DFT results

We ran transition-state theory on rev-vdW-DF2//r2SCAN+rVV10 on the reaction O-H* + Ru(cymene)(chd) → O-Ru(chd)(cymene·H)* (Ru(cymene)(chd) = (1,3-cyclohexadiene)(p-cymene)ruthenium) at a full inhibitor layer of acetic acid (bound by AcOH + OH* → C2H3O2* + H2O; 3.4 per nm²) on amorphous SiO2 with 4.1 OH per nm² (1.45 nm² cell, gas at 10 Pa) (remark: not checked against measurements; an unconfirmed saddle; one patch of a glass that a learned potential made; the product can fall back, so it assumes a further step that takes 1 s; the slab has a lower form; with estimated vibrations) and found that its common logarithm of the net per-site reaction rate in s⁻¹ at 150 °C, competition from other reactions ignored is -33.9, its common logarithm of the net per-site reaction rate in s⁻¹ at 250 °C, competition from other reactions ignored is -30.6 and its common logarithm of the net per-site reaction rate in s⁻¹ at 350 °C, competition from other reactions ignored is -28.3.
We ran rev-vdW-DF2 on the elementary step *SiI2OC(CH3)(CHC(CH3)(O)) → *acac + *SiI2 over Si-terminated RhSi(011) (MnP-type cell with b < a < c) (acac: acetylacetonate) and found that its O-Si separation at the saddle point for the dissociating bond is 2.05 angstrom, its TS imaginary mode frequency with a frozen slab (absolute value) is 164 cm-1, its net atomic Bader charges summed over the adsorbate in the transition state is -0.52 e and its zero-point energy correction to the forward activation energy is -0.05 eV.
We ran HSE on In3Mg (space group Pm-3m) (after r2SCAN structural relaxation) and found that its ballistic conductance per unit area across the (001) plane is 0.787 ×10¹⁵ S/m², its ballistic conductance per unit area across the (110) plane is 0.801 ×10¹⁵ S/m² and its ballistic conductance per unit area across the (111) plane is 0.784 ×10¹⁵ S/m².
We ran PBEsol ΔSCF on r2SCAN+rVV10 geometries on a surface Ge atom (bonded to 2 Ge, and to O of the adsorbate; 0.8 Å below the adsorbate-free surface's top heavy atom) beside reacted N2O (split into N2 (with no bond to the surface) and O (on Ge)) on bare (100)-oriented germanium surface with asymmetric dimers in a primitive (2×2) pattern (surface coverage 0.78 nm⁻²) (remark: a 3p hole stands in for the 3d one; other products may be lower; less sure, as electrons probably drifted into a level that the hole pulls down) and found that its Ge 3d5/2 core ionization energy (relative to the vacuum level of the surface with no adsorbate, calibrated using one experimental peak) is 34.42 eV and its binding energy offset of the germanium 3d5/2 photoemission peak from the substrate's own peak is 0.60 eV.
We ran RPBE//r2SCAN+rVV10 on the etch step (*Si)2SiCl2 → the surface without it + SiCl2(g) (SiCl2 leaving; once the site has reacted with 1 HCl) on mono-H-terminated Si(100)-(2×1) (one H bonded to each dimer atom) (1.18 nm² supercell) (remark: r2SCAN+rVV10 missed its lab check on barriers; a spin crossing wasn't calculated; the saddle may be that of another motion) and found that its largest cumulative energy rise from any state to a later one on the reaction and desorption pathway is 2.25 eV.
We ran HSE06 ΔSCF on r2SCAN+rVV10 geometries on a Cl atom (in Cl3HOTa; bonded to Ta) of the adsorbed product of the step O-TaCl4* + H2O → O-TaCl3(OH)* + HCl (earlier: TaCl5 binds at O-H and loses Cl as HCl) on amorphous InGaZnO4 with 6.9 OH per nm² (coverage 0.86 per nm²) (remark: its lab check passed, but had no case like this; one small patch, and a learned potential made the glass; the surface is metastable, as it has a lower form; the product may have lower forms) and found that its Cl 2p3/2 core ionization energy (relative to the vacuum level of the surface with no adsorbate, calibrated using one experimental peak) is 204.12 eV.
We ran r2SCAN+rVV10 on a wurtzite-phase GaN(0001) film with top and bottom MoSi2(110) electrodes shorted together (8 cation planes thick, tetragonal MoSi2 strained to fit the film, single domain, at the interface that the polarization points away from) (remark: not checked against measurements; the electrode is strained by up to 5.8%; an electrode reconstructed; an interface reacted) and found that its interlayer spacing between the last cation layer of the film and the first electrode layer is 2.77 angstrom, its rumpling of the electrode's first atomic plane is 1.37 angstrom, its net charge of the nearer electrode half by Bader partitioning, normalised to interface area is 5.46 e/nm², its avg. Bader charge, outermost film N is -1.70 e and its maximum height of the film's N atoms above its outermost cation plane is 0.81 angstrom.
We ran GGA-PBEsol on perovskite SrHfO3 with 1 Mg for Hf and 1 O vacancy in 8 formula units (lowest arrangement found, stress-free, space group P1) (remark: not checked against measurements) and found that its calculated band gap Eg is 3.05 eV.